Simulation summary

IrF* → Ir* + F* on H-precovered Ir(211) (5.5 H/nm²), 1.09 nm² cell by optB88-vdW//rev-vdW-DF2 (remark: this method puts whole depositions too far uphill) => ΔE of reaction with adsorbates at infinite separation 0.92 eV